Calculated properties

Task: estimate the ωB97X-D3(BJ) result for the gas-phase protolysis W((CH3)3CN)2(N(CH3)2)2 + HCOOH → W((CH3)3CN)2(N(CH3)2)(HCOO) + HN(CH3)2.
Answer: first reactant's reacting W–N bond length 1.97 angstrom, Mayer bond order of the first reactant's reacting tungsten–nitrogen bond 1.06, q(W) (Hirshfeld, reactant 1) 0.65 e, d(H–O) of the reacting bond in the second reactant 0.97 angstrom and Mayer bond order of the second reactant's reacting hydrogen–oxygen bond 0.95